Simulation summary

When Tb3GeSe2 (space group Immm) is calculated with DFT (r2SCAN), the density is 7.92 g/cm³, the energy above competing phases is -23 meV/atom and the states at Fermi level is 0.27 per eV per atom.
When the (010) surface of SrNiAl4 (space group Cmcm) is calculated with DFT (r2SCAN), the adsorption energy of whole NH3 in r2SCAN is -0.80 eV.